Calculated properties

A surface Hf atom (bonded to 6 O, and to N of the adsorbate; 1.4 Å below the adsorbate-free surface's top heavy atom) beside intact adsorbed trisilylamine on clean monoclinic HfO2(-111) surface (surface coverage 0.76 nm⁻²) was studied in HSE06 ΔSCF on r²SCAN+rVV10 geometries (remark: its lab check passed, but had no case like this; at best metastable, as a reacted form is lower; less sure for a transition metal in a compound), where its Hf 4f7/2 chemical shift referenced to the substrate's own Hf 4f7/2 line equals 0.02 eV.
Within optB88-vdW//rev-vdW-DF2, SiH2Cl2 on Mo3Si(110) with Si termination and an Mo precoverage of 17.7 per nm² (slab area 1.35 × 10⁻¹⁴ cm² per cell) (remark: the same calculation in rev-vdW-DF2 missed its lab check on clean surfaces; an adsorbed state may be short-lived; it may split as it lands) is found to have an adsorption energy, with more negative values meaning stronger binding of -1.25 eV.
A surface N atom (bonded to H and Si, and to Zr of the adsorbate; accepting an H bond from N, donating an H bond to N; 0.1 Å above the adsorbate-free surface's top heavy atom) beside the adsorbed product of the step N-H* + Zr(NEtMe)4 → N-Zr(NEtMe)3* + HNEtMe on β-Si3N4 (0001) with surface densities of 6.0 nm⁻² for NH2 and 6.0 nm⁻² for NH (surface coverage 0.67 nm⁻²) was studied in r²SCAN on r²SCAN+rVV10 geometries (remark: the product may have lower forms), where its ground-state Bader charge of N equals -1.81 e and its Bader charge of N with the core hole (hole charge included) equals -1.49 e.
Within r²SCAN ΔSCF on r²SCAN+rVV10 geometries, a Ta atom (in C12H29N3Ta; bonded to 3 N, and to Si of the surface) of reacted Ta(NtBu)(NEt2)3 (split into C12H29N3Ta (on Si) and C4H10N (on Si)) on bare Si(100) p(2×2) surface with tilted dimers (surface coverage 0.42 nm⁻²) (remark: not checked against measurements; other products may be lower; less sure, as electrons probably drifted into a level that the hole pulls down; less sure for a transition metal in a compound) is found to have a core-level Ta 4f7/2 binding-energy shift (relative to Ta bonded to 4 N in gaseous Ta(NtBu)(NEt2)3) of 0.70 eV and a final-state (screening) part of the Ta 4f7/2 shift (relative to Ta bonded to 4 N in gaseous Ta(NtBu)(NEt2)3) of -2.07 eV.
The Li_Ga-Mg_Ga complex in gallium(III) nitride (total magnetic moment 1 μB for q = 0 and 2 μB for q = -1, metastable configuration at q = -1) was studied in DFT-HSE06 (remark: such energies were too low in their lab check), where its vertical optical transition energy for electron ionization at q = -1 equals 1.51 eV and its vertical optical emission energy, defect to valence band, charge -1 before capture equals 1.71 eV.
Within r²SCAN+rVV10 + harmonic transition-state theory on rescaled r²SCAN geometries and vibrations, migration of the argon interstitial in cubic tantalum metal [Im-3m, No. 229] (argon pressure of 1 bar, dilute limit assumed, ignoring compound formation) (remark: not checked against measurements) is found to have a log10 P (permeability in atoms/m/s, T = 100 °C) of -108.5, a log10 P (permeability in atoms/m/s, T = 400 °C) of -53.4 and a log10 P (permeability in atoms/m/s, T = 800 °C) of -27.8.
An O atom (neighbours Zn at 1.92 Å (which has 4 O), Zn at 1.97 Å (4 O), Ga at 1.99 Å (5 O), Zn at 2.08 Å (4 O)) in gallium zinc oxide (amorphous, 1 Ga per 5 Zn) (melt-quench model no. 1, without defects, 1 eV smearing, energy calibration from the experimental ZnO peak position) was studied in LAK with a full core hole on r²SCAN geometries (remark: such values missed their lab check; a learned potential made the glass), where its O K-edge onset energy (σ = 0.25 Mb) equals 532.17 eV, its O K-edge XAS intensity-weighted average energy (IWAE, 528–548 eV) equals 538.76 eV, its O K-edge XANES peak energy (peak 1 of 3) equals 533.9 eV, its O K-edge absorption peak energy (2nd of 3 peaks) equals 535.9 eV and its oxygen K-edge NEXAFS peak position (3rd peak out of 3) equals 540.5 eV.
Within PBEsol on r²SCAN geometries, Zr_Mo in tetragonal moly disilicide [I4/mmm, No. 139] (remark: not checked against measurements; may not be converged with the cell's size) is found to have a heat of solution of zirconium (references: bulk Zr and bulk Mo) of 1.05 eV.
the Ru(EtCp)2/CH3CH2I/H2 thermal ALD process for Ru on Ru(0001) (doses: 10 Pa for 2 s then 100 Pa for 10 s then 100 Pa for 10 s, with 5 s purges) was studied in a mean-field microkinetic model on RPBE//rev-vdW-DF2 (worse than guessing on published processes) (remark: this model missed its lab check; the model has no sink for the precursor's carbon, so any that stays limits growth; no growth of Ru; that may be false, as this functional puts deposition too far uphill), where its net growth per cycle of ruthenium at a deposition temperature of 100 °C equals 0.00 atoms/nm².
Within r²SCAN+rVV10, monoclinic (P21/c) HfO2 with Tm on 6.25% of the cation sites and compensating vacancies on 1.56% of the O sites (stress-free, one quasi-random Hf30Tm2O63 cell) (remark: not checked against measurements) is found to have a short lattice constant of the pseudocubic cell of 5.109 angstrom, a median of the three pseudocubic lattice parameters of 5.196 angstrom and a largest pseudocubic lattice parameter of 5.274 angstrom.
The band of the rock of CH3 bonded to C (mixed with the twist of CH2 bonded to C and Rh; the 4th highest in wavenumber of 4 such; one mode per cell) at the reacting site after the step ZnEt2 → ZnEt* + Et* on clean (111) surface of rhodium (computational cell 1.0 nm² in area) was studied in DFT-PBEsol (remark: such values missed their lab check in r2SCAN+rVV10; the product may have lower forms), where its ω_harm equals 801 cm^-1.
Within r²SCAN + T-matrix and Boltzmann transport, La_In in indium(III) arsenide (charge state q = 0) (remark: this method missed its lab check; the host's gap nearly or wholly closes in this functional) is found to have a κph (T = 300 K, n_def = 1 × 10¹⁷ cm⁻³) of 24.0 W m⁻¹ K⁻¹, a phonon heat conductivity for 1 × 10¹⁸ defects per cubic centimetre at 300 K of 22.5 W m⁻¹ K⁻¹, a kL (300 K, defect conc. 1e19 cm⁻³) of 17.3 W m⁻¹ K⁻¹, a κL at 300 K with 1 × 10²⁰ defects/cm³ of 10.0 W m⁻¹ K⁻¹ and a phonon heat conductivity for 1 × 10²¹ defects per cubic centimeter at 300 K of 4.74 W m⁻¹ K⁻¹.
Nb_Pd in hexagonal dipalladium silicide [P-62m, No. 189] (lowest-energy inequivalent site, rich limits bounded by the elemental phases or spontaneous vacancy formation, competing compounds not considered) was studied in PBEsol on r²SCAN geometries (remark: not checked against measurements), where its solution energy of Nb under Pd-rich conditions, relative to bulk Nb equals 0.98 eV and its solution energy of Nb under Si-rich conditions, relative to bulk Nb equals -0.17 eV.
Within DFT-HSE06, the Ge_In-Mg_In complex in cubic indium sesquioxide (charge +1, spin 1/2, on the In site with 6 O at a mean 2.18 Å and the In site with 6 O at a mean 2.19 Å, about C1 symmetry, nucleus: Ge with 6 O at 1.91 to 1.98 Å, part of the defect, 5.12 Å from the atom with the most spin) (remark: a lower, rearranged state exists; the isotropic part lacks core polarization) is found to have a smallest-magnitude principal value of the ⁷³Ge hyperfine tensor of 0.17 MHz, a ⁷³Ge hyperfine principal value A2 (ordered by magnitude) of 0.23 MHz and a principal component of A(⁷³Ge) with the largest absolute value of 0.25 MHz.
Within DFT-r2SCAN, polar orthorhombic (Pca21) Hf0.25Zr0.75O2 with Si on 3.12% of the cation sites (stress-free, one quasi-random Zr24Hf7SiO64 cell, single domain, axis 1 the long one and 3 along the polarization as counted from fluorite) (remark: not checked against measurements) is found to have an elastic stiffness C44 of 79 GPa, an elastic stiffness C55 of 67 GPa and an elastic stiffness C66 of 107 GPa.
Within rev-vdW-DF2, the elementary step Al(CH3)2Cl* → Al(CH3)2* + Cl* on the Al/Cu-terminated η2-CuAl(001) surface, with cell axes ordered b < c < a is found to have a length of the breaking Al-Cl bond in the transition state of 3.79 angstrom, an absolute value of the transition-state imaginary frequency, frozen slab of 33 cm^-1, a net atomic Bader charges summed over the adsorbate in the transition state of -0.45 e and a zero-point energy correction to the forward activation energy of -0.02 eV.